| Crystal | Space group | Case | Functional | Remark | Result |
|---|---|---|---|---|---|
| α-Al2O3 | R-3c | Ir on Al's site, net spin 2 μB at charge +2 and 1 μB at charge +1 | HSE06 | such energies were too low in their lab check | vertical PL energy, conduction band electron captured by the defect at q = +2 5.99 eV; vertical optical transition energy for electron ionization at q = +1 7.98 eV; E_em^vert (h⁺ capture, initial q = +1) 0.14 eV; optical ionization energy (vertical) for hole detrapping from charge +2 2.12 eV |
| gallium nitride | - | platinum in an interstitial position (Pt_i), net spin 0 μB at charge +2 and 1 μB at charge +1 | HSE06 | such energies were too low in their lab check | vertical PL energy, conduction band electron captured by the defect at q = +2 1.75 eV; optical ionization energy (vertical) for hole detrapping from charge +2 1.46 eV |
| baddeleyite-type hafnium oxide | - | boron in an interstitial position (B_i), net spin 1 μB at charge +2 and 0 μB at charge +1, in a metastable form at charge +1 | HSE06 | one charge is never the lowest (negative U); the host also self-traps holes; such energies were too low in their lab check | E_em^vert (h⁺ capture, initial q = +1) 2.10 eV; optical ionization energy (vertical) for hole detrapping from charge +2 5.05 eV |
| gallium phosphide | - | tungsten on the gallium site (WGa), net spin 2 μB at charge +1 and 1 μB at charge 0 | HSE06 | such energies were too low in their lab check | vertical PL energy, conduction band electron captured by the defect at q = +1 1.11 eV; vertical optical transition energy for electron ionization at q = 0 1.28 eV; E_em^vert (h⁺ capture, initial q = 0) 0.97 eV; optical ionization energy (vertical) for hole detrapping from charge +1 1.15 eV |
| silicon | - | lattice vacancy paired with a substitutional arsenic atom (VSi–AsSi), net spin 0 μB at charge +1 and 1 μB at charge 0 | r2SCAN | such energies were too low in their lab check | vertical PL energy, conduction band electron captured by the defect at q = +1 0.57 eV; optical ionization energy (vertical) for hole detrapping from charge +1 0.20 eV |
| β-silicon nitride | P63/m, #176 | zinc on the silicon site (ZnSi), net spin 2 μB at charge 0 and 1 μB at charge -1 | r2SCAN | such energies were too low in their lab check | vertical PL energy, conduction band electron captured by the defect at q = 0 4.33 eV; optical ionization energy (vertical) for hole detrapping from charge 0 0.66 eV |
| 4H-silicon carbide | P63mc, #186 | rhenium on the silicon site (ReSi), on the quasi-cubic site of Si, net spin 2 μB at charge +1 and 1 μB at charge 0 | DD-r²SCAN | such values missed their lab check | vertical PL energy, conduction band electron captured by the defect at q = +1 1.06 eV; vertical optical transition energy for electron ionization at q = 0 1.62 eV; E_em^vert (h⁺ capture, initial q = 0) 1.88 eV; optical ionization energy (vertical) for hole detrapping from charge +1 2.44 eV |
| alpha-quartz SiO2 | P3221 | Sn on Si's site, net spin 0 μB at charge 0 and 1 μB at charge -1 | DD-r²SCAN | the same atoms are lower as another defect; such values missed their lab check | vertical PL energy, conduction band electron captured by the defect at q = 0 0.67 eV; vertical optical transition energy for electron ionization at q = -1 4.85 eV; E_em^vert (h⁺ capture, initial q = -1) 5.73 eV; optical ionization energy (vertical) for hole detrapping from charge 0 9.91 eV |
| m-zirconia | - | mercury on the zirconium site (HgZr), net spin 0 μB at charge 0 and 1 μB at charge -1, in a metastable form at charge -1 | HSE06 | one charge is never the lowest (negative U); the host also self-traps holes; such energies were too low in their lab check | E_em^vert (h⁺ capture, initial q = -1) 2.58 eV; optical ionization energy (vertical) for hole detrapping from charge 0 5.25 eV |
| beta-Ga2O3 | C2/m | interstitial N, net spin 0 μB at charge +3 and 1 μB at charge +2, in a metastable form at charge +3 | r2SCAN | the same atoms are lower as another defect; such energies were too low in their lab check | vertical PL energy, conduction band electron captured by the defect at q = +3 1.14 eV |
| aluminum nitride | - | aluminum monovacancy (VAl), net spin 3 μB at charge 0 and 2 μB at charge -1 | HSE06 | such energies were too low in their lab check | vertical PL energy, conduction band electron captured by the defect at q = 0 2.95 eV; vertical optical transition energy for electron ionization at q = -1 4.22 eV; E_em^vert (h⁺ capture, initial q = -1) 1.37 eV; optical ionization energy (vertical) for hole detrapping from charge 0 2.64 eV |
| cubic yttrium oxide | Ia-3, #206 | oxygen monovacancy (VO), net spin 0 μB at charge 0 and 1 μB at charge -1 | DD-r²SCAN | the host also self-traps holes; such values missed their lab check | E_em^vert (h⁺ capture, initial q = -1) 5.27 eV |
| zincblende SiGe | - | manganese on the silicon site (MnSi), an ordered alloy, net spin 4 μB at charge -1 and 5 μB at charge -2 | HISS | such values missed their lab check | vertical PL energy, conduction band electron captured by the defect at q = -1 0.42 eV; vertical optical transition energy for electron ionization at q = -2 0.67 eV; E_em^vert (h⁺ capture, initial q = -2) 0.68 eV; optical ionization energy (vertical) for hole detrapping from charge -1 0.93 eV |
| magnesium oxide | - | phosphorus on the oxygen site (PO), net spin 0 μB at charge +5 and 1 μB at charge +4 | r2SCAN | it has rearranged away from the named sites; one charge is never the lowest (negative U); an unsure charge correction; such energies were too low in their lab check | vertical PL energy, conduction band electron captured by the defect at q = +5 2.46 eV; optical ionization energy (vertical) for hole detrapping from charge +5 3.23 eV |
| HZO | Pc, #7 | copper on the hafnium site (CuHf), net spin 4 μB at charge +1 and 3 μB at charge 0 | HISS | one charge is never the lowest (negative U); the same atoms are lower as another defect; the spin is unsure; such values missed their lab check | vertical PL energy, conduction band electron captured by the defect at q = +1 4.34 eV |